DFT results

Cu2Pt in Cmcm was studied in BEEF-vdW, where its electronic DOS in a window of about ±0.2 eV centered on the Fermi energy equals 0.295 states/eV per atom.
Au10ZnAg in C2/m was studied in r²SCAN+D3(BJ), where its electronic DOS in a window of about ±0.4 eV centered on the Fermi energy equals 0.266 states/eV per atom.
zinc-blende BeS in F-43m (+2% uniaxial strain along [110], other dimensions held) was studied in r²SCAN+D3(BJ), where its strain energy per atom equals 3.326 meV atom⁻¹ and its applied uniaxial stress (σ > 0 for tension) equals 3.902 GPa.
Within MACE-MPA-0 (machine-learned potential), ScPtRhIn in F-43m (remark: doubtful: the cell is unstable against strain in DFT) is found to have a C11 of 133.7 GPa, a C12 of 143.3 GPa and a C44 of 82.57 GPa.
Within r²SCAN+D3(BJ)-ATM, Cs₂Ba₂BiSb in P4̄m2, no. 115 is found to have an average volume per atom of 53.1 A^3/atom.
Nb₂PtNi in P4/mmm, no. 123 was studied in HSE06, where its bulk modulus B equals 229 GPa.
Sc₂AgC in R3̄m, no. 166 was studied in r²SCAN+SOC, where its average volume per atom equals 17.1 A^3/atom.
Si₂CGe in Pmm2, no. 25 (-0.75% uniaxial strain along [010]) was studied in vdW-DF, where its electronic DOS in a window of about ±0.2 eV centered on the Fermi energy equals 0.063 states/eV per atom, its strain energy per atom equals 0.462 meV atom⁻¹ and its applied uniaxial stress (σ > 0 for tension) equals -1.333 GPa.
Within HSE06, W₃Ge₂Si₄ in C222, no. 21 is found to have a calculated minimum direct band gap of 0.911 eV.
RhCu₂ in P3̄m1, no. 164 was studied in r2SCAN, where its E_form equals 0.04 eV per atom.
Within MS2, PtAu in Pmmn is found to have an electronic DOS in a window of about ±0.2 eV centered on the Fermi energy of 0.978 states/eV per atom, an average Fermi velocity of 3.770 10⁵ m/s and an energy per atom referenced to the CuPt-type structure of 30.61 meV atom⁻¹.
Rb₂In₂PbSn in P4mm, no. 99 was studied in WC (remark: doubtful), where its electronic DOS in a window of about ±0.2 eV centered on the Fermi energy equals 0.223 states/eV per atom.
Eu3MgSe2Te2 in R3m was studied in HSE06, where its magnetic moment equals 2.62 μ_B/atom.
Within PBEsol, ordered Mg₀.₅Cd₀.₅Se in P4̄m2, no. 115 (-2.4% biaxial strain in the (001) plane) is found to have an average volume per atom of 26.8 A^3/atom.
Within LDA, SrPdO₃ in P6₃mc, no. 186 (remark: doubtful: it includes the strain energy of another functional's geometry) is found to have an E_form of -1.80 eV per atom.
Within MACE-MPA-0 (machine-learned potential), Zr2Hf3Ir in R-3m is found to have a bulk modulus B of 127 GPa.
Zn2Hg4Se5Te in P3m1 (+3% biaxial strain in the (10-10) plane, other dimensions held) was studied in r2SCAN, where its minimum optical phonon frequency ω_min at the Γ point (imaginary modes negative) equals 18.26 cm-1.
Within rev-vdW-DF2, ordered Mg₀.₂Zn₀.₈Se in R3m, no. 160 is found to have an average volume per atom of 24.2 A^3/atom.
Within PBEsol, SrYAg2 in P4/mmm (on the lattice of SrCaAg2) is found to have a phonon resistivity ρ_ph perpendicular to c at room temperature of 20.93 uOhm cm, a c-axis electron-phonon resistivity at room temperature of 24.46 uOhm cm, an EPC constant λ of 0.425 and an electron mean free path λ (300 K) of 5.994 nm.
NbMo₅PtIr in Pmm2, no. 25 was studied in MN15-L, where its calculated E_gap equals 0.00 eV.
BaCd₂AgZn in Fmm2, no. 42 was studied in PBEsol, where its calculated E_gap equals 0.00 eV.
Ba₂H₂O₂ClBr in P3m1, no. 156 was studied in SevenNet-0 (machine-learned potential), where its minimum optical phonon frequency ω_min at the Γ point (imaginary modes negative) equals 29.79 cm-1.
NaLi2VS2Se2 in Cmm2 was studied in vdW-DF2, where its m_e* equals 2.11 m_0.
Within PET-OMAD-S (machine-learned potential), Au2GaAlO4 in Pnnm is found to have a bulk modulus B of 174 GPa.